PBEsol on HSE06 geometries predicts that the hydrogen-boron pair (H(i)–B(Al)) in wurtzite aluminium nitride (P63mc, #186) (charge 0, spin 1/2, about Cs symmetry, nucleus: N with 1 B at 1.60 Å and 3 Al at 1.92 to 1.93 Å, 1.6 Å from the atom with the most spin, mean of 2 alike) (remark: this charge is never the stable one) has an isotropic ¹⁴N hyperfine coupling a of 7.80 MHz, an axial ¹⁴N hyperfine coupling b (A∥ = a + 2b) of 2.32 MHz, a quadrupole coupling eQVzz/h of ¹⁴N of 1.45 MHz and a net spin on the atom (in its Voronoi cell) of 0.050 electrons.